Simulation summary

- cyclo[C(C(C)(CH))CHCHC(CH2)CHCH](ads) on Ru(0001): rev-vdW-DF2 shortest interfacial C–Ru bond, adsorbate C to surface Ru 1.99 Å, r_max(C–C), adsorbate-internal bonds 1.48 Å